Computed values

Task: estimate the RPBE//rev-vdW-DF2 result for the reaction CH3OH* → CH3* + OH* on Rh(111) precovered with 3.0 CH2CHCH2 per nm² (1.01 nm² cell) (remark: a lower path, on which other bonds change too, may exist).
Answer: reverse activation energy relative to the separately adsorbed products 1.91 eV and ETS relative to the gas-phase reactant 2.58 eV

Q: What does r2SCAN+rVV10//rev-vdW-DF2 give for H2(ads) → 2 H(ads) on the Ru(10-15) surface with a preadsorbed dmpd coverage of 1.8 nm⁻² (1.69 nm² cell, dmpd: 2,4-dimethylpentadienyl) (remark: the same calculation in rev-vdW-DF2 missed its lab check on clean surfaces' barriers; the top lies below the separated reactants or products)?
A: The reverse activation energy relative to the separately adsorbed products is 0.84 eV.

Q: What does r2SCAN+rVV10//rev-vdW-DF2 give for the reaction SiH2I2* → SiHI2* + H* on Co/Si-terminated CoSi(100) precovered with 1.3 iPr-amd per nm² (1.56 nm² cell, iPr-amd: N,N'-diisopropylacetamidinate) (remark: the same calculation in rev-vdW-DF2 missed its lab check on clean surfaces' barriers; a bond is so stretched that an adsorbate may be little more than its pieces; the slab's lower magnetic state isn't used)?
A: The reverse activation energy relative to the separately adsorbed products is 0.76 eV.

Q: What does optB88-vdW//rev-vdW-DF2 give for the reaction Ir(PF3)* → Ir* + PF3* on Si-terminated IrSi(011) (axes b < a < c) precovered with 10.2 P per nm² (1.57 nm² cell) (remark: the same calculation in rev-vdW-DF2 missed its lab check on clean surfaces' barriers; the surface itself rearranges; the layer rearranges into a higher form than its reference, and a lower one may exist; an adsorbed state may be short-lived)?
A: The reverse activation energy relative to the separately adsorbed products is 0.42 eV.

Q: What does optB88-vdW//rev-vdW-DF2 give for the surface reaction CH2CHCH(ads) → CH2CCH(ads) + H(ads) on Al/Rh-terminated RhAl(110) initially covered with Al(CH3) at 5.9 per nm² (in-plane cell area 1.01 nm²) (remark: the same calculation in rev-vdW-DF2 missed its lab check on clean surfaces' barriers; an adsorbed state may be short-lived; the barrier may be far too high, as the path may not begin at the reactant's lowest pose; the layer rearranges into a higher form than its reference, and a lower one may exist; only an estimate, as no saddle converged)?
A: The reverse activation energy relative to the separately adsorbed products is 0.79 eV.

Task: estimate the rev-vdW-DF2 result for dissociation of adsorbed SiHCl3 into adsorbed SiHCl2 and adsorbed Cl on Ni-terminated δ-Ni2Si(100), axes ordered b < a < c, at a CO precoverage of 5.7 nm⁻² (in-plane cell area 1.05 nm²) (remark: this method missed its lab check on clean surfaces' barriers; the layer rearranges into a higher form than its reference, and a lower one may exist; the saddle has no imaginary mode on a rigid slab; the barrier may be too low, as DFT didn't follow the whole path).
Answer: reverse activation energy relative to the separately adsorbed products 1.18 eV

Task: estimate the RPBE//rev-vdW-DF2 result for SiH4* dissociation to SiH3* + H* over Si-precovered, Si-terminated NbSi2(10-12) (13.7 adatoms/nm²) (in-plane cell area 1.53 nm²) (remark: the layer has a lower arrangement that the search missed).
Answer: reverse activation energy relative to the separately adsorbed products 1.65 eV and ETS relative to the gas-phase reactant 0.94 eV

Task: estimate the RPBE//rev-vdW-DF2 result for the step CH3OH* + Cl* → CH3O* + HCl* on Mo(110) with a preadsorbed Cl coverage of 5.3 nm⁻² (in-plane cell area 1.12 nm²) (remark: an adsorbed state may be short-lived; the layer rearranges into a higher form than its reference, and a lower one may exist).
Answer: reverse activation energy relative to the separately adsorbed products 0.19 eV

Q: What does r2SCAN+rVV10//rev-vdW-DF2 give for SiCl4* → SiCl3* + Cl* on Si-terminated PtSi(011) (b < a < c) with 10.1 Pt nm⁻² preadsorbed (in-plane cell area 1.58 nm²) (remark: the same calculation in rev-vdW-DF2 missed its lab check on clean surfaces' barriers; the surface itself rearranges; an adsorbed state may be short-lived)?
A: The reverse activation energy relative to the separately adsorbed products is 2.37 eV.

Q: What does RPBE//rev-vdW-DF2 give for Al(CH3)3* → Al(CH3)2* + CH3* on CH3-precovered (5.3 nm⁻²) Al/Ni-terminated NiAl(110) (in-plane cell area 0.94 nm²) (remark: the saddle has no imaginary mode on a rigid slab)?
A: The reverse activation energy relative to the separately adsorbed products is 0.44 eV.

Task: estimate the rev-vdW-DF2 result for the reaction H2O* → OH* + H* on Si-terminated tetragonal WSi2(112) precovered with 14.5 O per nm² (1.24 nm² cell) (remark: this method missed its lab check on clean surfaces' barriers; the surface itself rearranges; the layer rearranges into a lower form than its reference; the layer rearranges into a higher form than its reference, and a lower one may exist; the layer has a lower arrangement that the search missed; may include a further rebuilding of the surface; only an estimate, as no saddle converged).
Answer: reverse activation energy relative to the separately adsorbed products 2.40 eV

Task: estimate the r2SCAN+rVV10//rev-vdW-DF2 result for bond cleavage in SiH2I2* forming SiH2I* + I* on Si-terminated tetragonal MoSi2(112) after preadsorption of 5.6 I atoms nm⁻² (in-plane cell area 1.24 nm²) (remark: the same calculation in rev-vdW-DF2 missed its lab check on clean surfaces' barriers; the surface itself rearranges; the layer rearranges into a higher form than its reference, and a lower one may exist; an adsorbed state may be short-lived; the barrier may be far too high, as the path may not begin at the reactant's lowest pose; the search may have missed a lower arrangement of the layer).
Answer: reverse activation energy relative to the separately adsorbed products 1.03 eV

Q: What does r2SCAN+rVV10//rev-vdW-DF2 give for the step BH3* + F* → BH2* + HF* on Ir(211) with a preadsorbed F coverage of 12.8 nm⁻² (in-plane cell area 1.09 nm²) (remark: the same calculation in rev-vdW-DF2 missed its lab check on clean surfaces' barriers; a bond is so stretched that an adsorbate may be little more than its pieces; the layer rearranges into a higher form than its reference, and a lower one may exist; an adsorbed state may be short-lived)?
A: The reverse activation energy relative to the separately adsorbed products is 1.88 eV.

Q: What does rev-vdW-DF2 give for Al(CH3)3* → Al(CH3)2* + CH3* on Al/Sc-terminated Al3Sc(111) with 10.3 Sc/nm² preadsorbed (in-plane cell area 1.16 nm²) (remark: this method missed its lab check on clean surfaces' barriers; the barrier may be too high, as the path starts above the reactants' lowest state)?
A: The reverse activation energy relative to the separately adsorbed products is 0.66 eV.

Task: estimate the RPBE//rev-vdW-DF2 result for the reaction Al(CH3)3* → Al(CH3)2* + CH3* on Al-terminated γ-TiAl(110) precovered with 8.8 Cl per nm² (in-plane cell area 1.37 nm²) (remark: the surface itself rearranges; the layer rearranges into a lower form than its reference; the layer has a lower arrangement that the search missed; counts from the reactant's rearranged layer; the search may have missed a lower arrangement of the layer; may include a further rebuilding of the surface; the layer is metastable).
Answer: reverse activation energy relative to the separately adsorbed products 1.05 eV

Task: estimate the optB88-vdW//rev-vdW-DF2 result for the reaction SiH2I2* → SiHI2* + H* on Si-terminated C54-TiSi2(111) precovered with 3.7 N(CH3)2 per nm² (1.36 nm² cell) (remark: the same calculation in rev-vdW-DF2 missed its lab check on clean surfaces' barriers; the layer rearranges into a higher form than its reference, and a lower one may exist).
Answer: reverse activation energy relative to the separately adsorbed products 1.41 eV

Task: estimate the r2SCAN+rVV10//rev-vdW-DF2 result for the surface reaction Si3H8(ads) → SiH3SiHSiH3(ads) + H(ads) on Ni/Si-terminated NiSi(111) initially covered with CO at 8.6 per nm² (in-plane cell area 1.16 nm²) (remark: the same calculation in rev-vdW-DF2 missed its lab check on clean surfaces' barriers; the surface itself rearranges; the layer rearranges into a higher form than its reference, and a lower one may exist; the barrier may be too high, as the path starts above the reactants' lowest state).
Answer: reverse activation energy relative to the separately adsorbed products 1.28 eV

Q: What does optB88-vdW//rev-vdW-DF2 give for the step CH4* → CH3* + H* on CH3-precovered CoAl(110) (Al/Co termination, 7.7 CH3 nm⁻²) (in-plane cell area 0.91 nm²) (remark: the same calculation in rev-vdW-DF2 missed its lab check on clean surfaces' barriers; the program warned about an electronic state; the barrier may be too high, as the path starts above the reactants' lowest state)?
A: The reverse activation energy relative to the separately adsorbed products is 0.56 eV.

Q: What does rev-vdW-DF2 give for the reaction HI* → H* + I* on Ru/Si-terminated CsCl-type RuSi(110) precovered with 5.1 I per nm² (in-plane cell area 0.97 nm²) (remark: this method missed its lab check on clean surfaces' barriers; the layer rearranges into a higher form than its reference, and a lower one may exist)?
A: The reverse activation energy relative to the separately adsorbed products is 0.52 eV.

Task: estimate the r2SCAN+rVV10//rev-vdW-DF2 result for the reaction HI* → H* + I* on Si-terminated TaSi2(10-12) precovered with 6.5 I per nm² (1.53 nm² cell) (remark: the same calculation in rev-vdW-DF2 missed its lab check on clean surfaces' barriers; the surface itself rearranges; the barrier may be too high, as the path starts above the reactants' lowest state; the layer rearranges into a higher form than its reference, and a lower one may exist; the search may have missed a lower arrangement of the layer).
Answer: reverse activation energy relative to the separately adsorbed products 1.11 eV

Task: estimate the RPBE//rev-vdW-DF2 result for the reaction SiH3Cl* → SiH2Cl* + H* on Si-terminated CoSi2(111) precovered with 6.3 CH2CHCH2 per nm² (in-plane cell area 1.12 nm²) (remark: the surface itself rearranges; the layer rearranges into a higher form than its reference, and a lower one may exist; the barrier may be too high, as the path starts above the reactants' lowest state; the search may have missed a lower arrangement of the layer; a lower path may have been missed; DFT didn't follow the whole path).
Answer: reverse activation energy relative to the separately adsorbed products 1.56 eV

Task: estimate the RPBE//rev-vdW-DF2 result for the reaction SiH4* + I* → SiH3* + HI* on Si-terminated Mo3Si(110) precovered with 5.9 I per nm² (1.35 nm² cell) (remark: an adsorbed state may be short-lived).
Answer: reverse activation energy relative to the separately adsorbed products 1.36 eV

Task: estimate the optB88-vdW//rev-vdW-DF2 result for the reaction Cu(dmap)2* → Cu(dmap)* + dmap* on Al-terminated θ-CuAl2(001) precovered with 10.9 O per nm² (1.83 nm² cell, dmap: 1-dimethylamino-2-propoxide) (remark: the same calculation in rev-vdW-DF2 missed its lab check on clean surfaces' barriers; the surface itself rearranges; the layer rearranges into a lower form than its reference; the layer has a lower arrangement that the search missed; the layer rearranges into a higher form than its reference, and a lower one may exist).
Answer: reverse activation energy relative to the separately adsorbed products 2.82 eV

Task: estimate the RPBE//rev-vdW-DF2 result for H2* → 2 H* on aluminum/iridium-terminated IrAl(110) precovered with 4.9 iodine atoms per square nanometre (in-plane cell area 1.02 nm²).
Answer: reverse activation energy relative to the separately adsorbed products 1.68 eV and ETS relative to the gas-phase reactant 1.33 eV